First-principles data

Calculations on Mn3O2(OH)2 in I213 with r2SCAN+U yield a magnetisation with spins free to turn of 0.00 T and a net moment per magnetic atom with spins free to turn of 0.00 μB. Calculations on FeF3 in P6/mmm with r2SCAN+U yield a magnetisation with spins free to turn of 0.00 T and a net moment per magnetic atom with spins free to turn of 0.00 μB. With r²SCAN, we obtain for MnInGaAlO6 in P31m a magnetisation with spins free to turn of 0.00 T and a net moment per magnetic atom with spins free to turn of 0.00 μB. With r²SCAN, we obtain for YMn2ScO6 in P31m a magnetisation with spins free to turn of 0.00 T and a net moment per magnetic atom with spins free to turn of 0.00 μB. With r²SCAN, we obtain for MnRh2O5H in P63/mmc a magnetisation with spins free to turn of 0.00 T. With r2SCAN+U, we obtain for Cu4Fe2O5 in Pc a magnetisation with spins free to turn of 0.00 T and a net moment per magnetic atom with spins free to turn of 0.00 μB. Calculations on NiOs2O6 in P42/mnm with r2SCAN+U yield a magnetisation with spins free to turn of 0.16 T and a lead of the lowest order, collinear or not, over parallel spins of 45 meV per magnetic atom. Calculations on Cu9Mg8Fe3Sb4O27 in P-62m with r2SCAN+U yield a magnetisation with spins free to turn of 0.00 T and a lead of the lowest order, collinear or not, over parallel spins of 329 meV per magnetic atom. Calculations on CsTl2Fe3O6 in P21 with r2SCAN+rVV10 yield a magnetisation with spins free to turn of 0.00 T and a net moment per magnetic atom with spins free to turn of 0.00 μB. With r2SCAN+rVV10, we obtain for BaHg3Sc2Os2O12 in Pn-3 a magnetisation with spins free to turn of 0.00 T and a lead of the lowest order, collinear or not, over parallel spins of 129 meV per magnetic atom. Calculations on MnS2 in R-3m with r2SCAN+rVV10 yield a magnetisation with spins free to turn of 0.00 T and a net moment per magnetic atom with spins free to turn of 0.00 μB. With r²SCAN, we obtain for Mg8Fe2O11 in P-3m1 a magnetisation with spins free to turn of 0.00 T and a net moment per magnetic atom with spins free to turn of 0.00 μB. With r2SCAN+U, we obtain for Fe2Ti2O7 in Cm a magnetisation with spins free to turn of 0.00 T and a net moment per magnetic atom with spins free to turn of 0.00 μB. With r2SCAN+U, we obtain for Mo4TcO14 in R-3m a magnetisation with spins free to turn of 0.00 T and a net moment per magnetic atom with spins free to turn of 0.00 μB. Calculations on Mg4MnBi2Te2 in P3m1 with r2SCAN+rVV10 yield a magnetisation with spins free to turn of 0.00 T and a net moment per magnetic atom with spins free to turn of 0.00 μB. With r²SCAN, we obtain for ZrMn2GaGe in I4mm a magnetisation with spins free to turn of 0.54 T and a lead of the lowest order, collinear or not, over parallel spins of 75 meV per magnetic atom. With r2SCAN+U, we obtain for β-MnO2 in P42/mnm a magnetisation with spins free to turn of 0.00 T and a net moment per magnetic atom with spins free to turn of 0.00 μB. Calculations on CsLaFe12O20 in F23 with r2SCAN+U yield a magnetisation with spins free to turn of 0.00 T and a net moment per magnetic atom with spins free to turn of 0.00 μB. Calculations on Mg2Fe3SbO9 in P63/mcm with r2SCAN+U yield a magnetisation with spins free to turn of 0.00 T and a net moment per magnetic atom with spins free to turn of 0.00 μB. With r²SCAN, we obtain for CuFeSc2O5 in P-6m2 a magnetisation with spins free to turn of 0.00 T and a lead of the lowest order, collinear or not, over parallel spins of 336 meV per magnetic atom. Calculations on Fe2AlIrO6 in Pnnm with r²SCAN yield a magnetisation with spins free to turn of 0.00 T and a net moment per magnetic atom with spins free to turn of 0.00 μB. With r²SCAN, we obtain for CaFe2O4 in R-3m a magnetisation with spins free to turn of 0.00 T and a net moment per magnetic atom with spins free to turn of 0.00 μB. Calculations on MnFe6In5O18 in Pnnm with r2SCAN+U+rVV10 yield a magnetisation with spins free to turn of 0.09 T and a lead of the lowest order, collinear or not, over parallel spins of 198 meV per magnetic atom. With r2SCAN+U, we obtain for Fe2O3 in P-6m2 a magnetisation with spins free to turn of 0.00 T and a net moment per magnetic atom with spins free to turn of 0.00 μB. With r2SCAN+U, we obtain for MnFe3Rh4O12 in P-6m2 a magnetisation with spins free to turn of 0.00 T and a net moment per magnetic atom with spins free to turn of 0.00 μB. Calculations on Fe3(OH)9·H2O in R3 with r2SCAN+U+rVV10 yield a magnetisation with spins free to turn of 0.00 T and a lead of the lowest order, collinear or not, over parallel spins of 121 meV per magnetic atom. Calculations on Na2Mn3SiO6 in P31m with r2SCAN+U yield a magnetisation with spins free to turn of 0.00 T and a net moment per magnetic atom with spins free to turn of 0.00 μB. With r2SCAN+U, we obtain for Cu3MgGeTc3O12 in R3 a magnetisation with spins free to turn of 0.06 T and a net moment per magnetic atom with spins free to turn of 0.19 μB. With r2SCAN+U, we obtain for Cu3Cd2Mn3Tc8O24 in Pm-3 a magnetisation with spins free to turn of 0.23 T and a lead of the lowest order, collinear or not, over parallel spins of 180 meV per magnetic atom. Calculations on K2Ba4Sr2Cr2ZrTiRu4O24 in C2/m with r²SCAN yield a magnetisation with spins free to turn of 0.08 T and a net moment per magnetic atom with spins free to turn of 0.55 μB. Calculations on LaMn2Si2 in I4/mmm with DFT-LDA yield a magnetisation with spins free to turn of 0.39 T and a lead of the lowest order, collinear or not, over parallel spins of 98 meV per magnetic atom. With r2SCAN+U, we obtain for CaCu3SnTc3O12 in Pmmn a magnetisation with spins free to turn of 0.06 T and a net moment per magnetic atom with spins free to turn of 0.17 μB.